DFT results

Calculations on an O atom (neighbours Ga at 1.88 Å (which has 4 O), Ga at 1.97 Å (5 O), In at 2.24 Å (5 O), In at 2.55 Å (6 O)) in amorphous InGaZnO4 (cooled at 270 K/ps) (defect-free, quenched sample 3, 1 eV broadening, energy scale calibrated to ZnO's measured peak) with r²SCAN with half a core hole (remark: not checked against measurements; a learned potential made the glass) yield an O K-edge absorption cross section at the 1st of 2 peaks of 1.19 Mb and an O K-edge absorption cross section at the 2nd of 2 peaks of 0.45 Mb.